Calculated properties

Q: What does PBEsol give for Ta3TiC4 (#221)?
A: The DOS within ~0.4 eV of EF is 0.310 states/eV per atom.

Task: estimate the PBEsol result for Ru2IrNiSi8 (#10).
Answer: DOS within ~0.4 eV of EF 0.422 states/eV per atom

Task: estimate the PBE result for a neutral interstitial hydrogen atom (H_i) in In2GaTe3 (#164) (supercell size: 24 atoms).
Answer: DOS within ~0.4 eV of EF 0.413 states/eV per atom

Task: estimate the PBE result for a neutral missing aluminum atom (Va_Al) (site 2 of 2) in D022 VAl3 (#139) (supercell size: 36 atoms).
Answer: DOS within ~0.4 eV of EF 0.405 states/eV per atom, spin polarization around the Fermi energy -14.68 %, total spin magnetic moment of the cell 2.151 μB and maximum site-projected spin moment 0.273 μB

Task: estimate the revPBE result for Zn substituting for Al (4-fold site) in LaAuAl3 (I4mm) (1 in 15).
Answer: DOS within ~0.4 eV of EF 0.332 states/eV per atom

Task: estimate the PBE result for hafnium substituting for niobium (HfNb) in TiNbN2 (#25) (on 1 of 8 sublattice sites).
Answer: DOS within ~0.4 eV of EF 0.589 states/eV per atom

Q: What does PBE give for vanadium substituting for niobium in TaNbC (#156) (with 25% vanadium)?
A: The DOS within ~0.4 eV of EF is 0.409 states/eV per atom.

Task: estimate the LDA result for NaCl-type YS.
Answer: DOS within ~0.4 eV of EF 0.472 states/eV per atom

Task: estimate the PBE result for aluminum substituting for tin (AlSn) in SnGe (#216) (on 1 of 16 sublattice sites) (remark: doubtful).
Answer: DOS within ~0.4 eV of EF 0.119 states/eV per atom

Task: estimate the PBE+D3 result for BaCdSnH2 (P3m1).
Answer: DOS within ~0.4 eV of EF 0.050 states/eV per atom

Task: estimate the PBE result for nickel substituting for copper (NiCu) in Zr5CuPb3 (#193) (on 1 of 4 sublattice sites).
Answer: DOS within ~0.4 eV of EF 0.809 states/eV per atom

Task: estimate the PBEsol result for nickel substituting for silicon (NiSi) in CeRu2Si2 (#139) (with 25% nickel) (remark: doubtful).
Answer: DOS within ~0.4 eV of EF 1.376 states/eV per atom and maximum site-projected spin moment 0.000 μB

Q: What does LDA give for Fe7Mo6 (R-3m)?
A: The DOS within ~0.4 eV of EF is 1.257 states/eV per atom, the spin polarization around the Fermi energy is -4.57 % and the maximum site-projected spin moment is 0.627 μB.

Task: estimate the WC result for magnesium substituting for titanium (MgTi) in TiSb2 (#140) (on 1 of 8 sublattice sites).
Answer: DOS within ~0.4 eV of EF 0.491 states/eV per atom

Task: estimate the PBE result for Heusler Ni2MnSn (#225).
Answer: DOS within ~0.4 eV of EF 0.645 states/eV per atom, spin polarization around the Fermi energy -25.95 % and maximum site-projected spin moment 3.365 μB

Task: estimate the r2SCAN+D3(BJ)-ATM result for gamma-CuTi-type ZrAg.
Answer: DOS within ~0.4 eV of EF 0.523 states/eV per atom

Q: What does LDA give for Ni4GeSi3 (#146)?
A: The DOS within ~0.4 eV of EF is 0.422 states/eV per atom.

Q: What does WC give for Nb2FeNiS2 (#6) (remark: doubtful)?
A: The DOS within ~0.4 eV of EF is 0.433 states/eV per atom.

Q: What does LDA give for MoRu3Cu2 (P-6m2)?
A: The DOS within ~0.4 eV of EF is 1.049 states/eV per atom.

Q: What does PBE give for a neutral missing oxygen atom (VO) (6-fold site) in HgBa2CuO4 (#123) (supercell size: 32 atoms)?
A: The DOS within ~0.4 eV of EF is 0.137 states/eV per atom.

Q: What does r2SCAN give for boron substituting for nitrogen (BN) (next to 4 Hf and 2 Zr) in HfZrN (#65) (on 1 of 8 sublattice sites)?
A: The DOS within ~0.4 eV of EF is 0.444 states/eV per atom.

Task: estimate the revTPSS result for rock-salt TiN (Fm-3m).
Answer: DOS within ~0.4 eV of EF 0.410 states/eV per atom

Q: What does PBEsol give for MoSiC2 (#186) (remark: doubtful: the average over energy may be far from the value at the Fermi level itself, and can even change the other way)?
A: The DOS within ~0.4 eV of EF is 0.505 states/eV per atom.

Task: estimate the r2SCAN result for a neutral Ge interstitial in MnP-type PdGe (Pnma) (32-atom cell).
Answer: DOS within ~0.4 eV of EF 0.297 states/eV per atom

Q: What does SCAN give for AuSn4 (C2/c)?
A: The DOS within ~0.4 eV of EF is 0.388 states/eV per atom.

Q: What does LDA give for ZrSnTe4 (P-3m1)?
A: The DOS within ~0.4 eV of EF is 0.427 states/eV per atom.

Task: estimate the BLYP result for selenium substituting for sulfur (SeS) (next to 2 Hf and 2 Te) in a sheet of Hf2Te3S3 (with 16.7% selenium).
Answer: DOS within ~0.4 eV of EF 0.189 states/eV per atom

Q: What does LDA give for a neutral missing germanium atom (VGe) (site 2 of 6) in Ge3C (#156) (supercell size: 32 atoms)?
A: The DOS within ~0.4 eV of EF is 0.191 states/eV per atom.

Q: What does PBE give for a neutral missing copper atom (VCu) (next to 4 Al and 8 Pt) in Pt5AgCu3Al3 (#10) (supercell size: 24 atoms)?
A: The DOS within ~0.4 eV of EF is 0.241 states/eV per atom.

Q: What does LAK give for SnSi5Ge3C3 (Pm)?
A: The DOS within ~0.4 eV of EF is 0.061 states/eV per atom.

Task: estimate the r2SCAN result for cadmium substituting for aluminum (CdAl) (site 2 of 3) in MoAl2 (#65) (on 1 of 36 sublattice sites).
Answer: DOS within ~0.4 eV of EF 0.594 states/eV per atom

Task: estimate the PBE result for MnFe2Pt2Ni7 (#25).
Answer: DOS within ~0.4 eV of EF 0.804 states/eV per atom, spin polarization around the Fermi energy -38.28 % and maximum site-projected spin moment 3.481 μB